Computed values

Formula, System, Functional, Remark, Initial-state O 1s core-level binding energy shift relative to the O average in the defect-free film [eV], "O 1s binding energy shift in the initial-state approximation, relative to the same atom without the defect [eV]"
a-InGaZnO4 model prepared by cooling at 270 K/ps, "O atom (bonded to 1 In and 2 Ga; to 1 In, 2 Ga and 1 Zn without the defect; 1.89 Å from the defect) at interstitial H (charge +1; as a hydroxyl; nearest metals In at 2.6 Å, In at 2.7 Å, In at 2.8 Å, Ga at 2.8 Å and Zn at 2.9 Å)", r2SCAN meta-GGA, "not checked against measurements; a learned potential made the glass; includes a lasting rearrangement of the glass; without the cell's charged background, about 0.2 eV higher per unit of positive charge; with the core hole its sign may differ", 0.28, -0.13